Calculated properties

compound; symmetry; system; method; remark; result; measured
LuBiMg2O6(0001) slab; #146; -; DFT (r2SCAN); -; E_ads(H) on an anion -1.21 eV; -
Al2AsP; Pmc21; -; DFT (r2SCAN); -; "ρ 3.07 g/cm³; E_hull (compound itself excluded from the hull) 9 meV/atom; crystal binding energy relative to isolated atoms 4.04 eV atom⁻¹"; -
WO3; P6mm; -; r²SCAN+U; -; calculated minimum vertical gap between the valence and conduction bands 3.36 eV; WO3 (P21/c): smallest direct gap 3.5 eV (direct optical gap, photoelectrochemical)
GdFe15InSi15O48; #1; -; r²SCAN+U; -; calculated energy band gap 2.16 eV; -
Fe2PdCu(114) slab; #99; -; DFT (r2SCAN); -; surface energy σ 2.04 J/m²; -
Li2SrO2; P-3m1; -; DFT (r2SCAN); -; volume 12.0 Å³/atom; -
La5Se5S2; #12; -; DFT (PBEsol); -; "elastic shear modulus 27 GPa; modulus of elasticity 72 GPa"; -
CoNiSn3; #156; -; DFT (r2SCAN); -; net magnetization 0.00 μB/atom; -
LiMg12Ni4TcO18; P4/nmm; -; r²SCAN+U; -; bulk modulus 173 GPa; -
TiNb2B6; #166; H in an interstitial position; DFT (r2SCAN); -; "interstitial hydrogen binding energy -0.37 eV; effective volume of one added hydrogen atom 1.1 Å3; ΔM_tot of the cell on adding one H atom 0.00 Bohr magnetons"; -
Y2AuAlO5; #157; -; DFT (r2SCAN); -; enthalpy of formation -3.05 eV atom⁻¹; -
alpha-dititanium trioxide; -; -; hybrid DFT (HSE06); -; net magnetization 0.00 μB/atom; -
Cs2NiC2; #164; -; r²SCAN+rVV10; -; net magnetization 0.00 μB/atom; -
Cu6Si(10-17) slab; #166; -; DFT (r2SCAN); -; surface energy σ 1.48 J/m²; -
CrRu3(20-21) slab; #194; -; DFT (r2SCAN); -; WF 4.69 eV; -
GdSi62P(12-32) slab; #160; -; DFT (r2SCAN); perhaps lowered by a distortion; surface energy σ 1.35 J/m²; -
Y2Ni2Sn; Immm; -; DFT (r2SCAN); -; bulk modulus 97 GPa; -
Ni2InSb(11-22) slab; #187; -; DFT (r2SCAN); -; r2SCAN E_ads(H2, molecular) -0.36 eV; -
PtCu2Be8Zn(01-12) slab; #160; -; DFT (r2SCAN); -; surface energy σ 2.11 J/m²; -
defect chalcopyrite zinc gallium sulfide; #82; -; DFT (r2SCAN); -; static ε_r 8.6; -
Bi3SbTe6; P21/m; -; r²SCAN+rVV10; -; "ρ 7.07 g/cm³; E_hull (compound itself excluded from the hull) 43 meV/atom; crystal binding energy relative to isolated atoms 2.74 eV atom⁻¹"; -
Mo4AgB4Sb; #20; -; DFT (r2SCAN); -; calculated energy band gap 0.00 eV; -
Ta4MnSi3; I4/mcm; -; DFT (r2SCAN); -; volume 15.1 Å³/atom; -
ordered Mg0.25Cd0.75Te(102) slab; #121; -; the study of adsorption in HSE06 (starting from r²SCAN's structures); -; "hybrid-DFT (HSE06) adsorption energy for *O 1.57 eV; hybrid-DFT (HSE06) adsorption energy for *S 0.55 eV; HSE06 adsorption energy of O relative to that of S 1.01 eV"; -